When an O atom (bonded to 1 Ga and 2 Zn; 2.69 Å from the defect) at interstitial H (charge +1; as a hydroxyl; nearest metals Zn at 2.5 Å, Ga at 2.7 Å, In at 2.8 Å, Zn at 2.9 Å and Zn at 3.0 Å) in low-density amorphous InGaZnO4 (5.53 g/cm³) is calculated with LAK on r2SCAN geometries (remark: such values missed their lab check; a learned potential made the glass), the NQCC C_Q for ¹⁷O is 4.77 MHz.